Simulation summary

diamond cubic Si, Tc_i defect, charge -1, spin 1, about Td symmetry, nucleus: Si with 4 Si at 2.31 to 2.36 Å, 4.77 Å from the atom with the most spin, mean of 4 alike
functional: r²SCAN on HSE06 geometries
remark: sensitive to the k-mesh; the isotropic part lacks core polarization
isotropic ²⁹Si hyperfine parameter A_iso: 6.36 MHz
²⁹Si anisotropic hyperfine parameter b (with A∥ = a + 2b): 0.27 MHz